First-principles data

Q: What does r2SCAN+rVV10 give for the etch step (*Ge)(*GeH)Ge(OH)2 + H2O(g) → (*Ge)Ge(OH)3 + *GeH2 (H2O breaking the Ge-Ge chain bond; once the site has reacted with 1 H2O) on Ge(110):H (1 H per top Ge) (1.36 nm² surface cell)?
A: The bond length d_Ge–O in the product for the bond formed in the reaction is 1.80 Å and the bond length d_Ge–H in the product for the bond formed in the reaction is 1.53 Å.